Simulation summary

According to r2SCAN, STeY₂ [R3m, #160] (remark: doubtful: the average over energy may be far from the value at the Fermi level itself, and can even change the other way) has a D(E) averaged from about 0.2 eV below to about 0.2 eV above E_F of 0.175 states/eV per atom.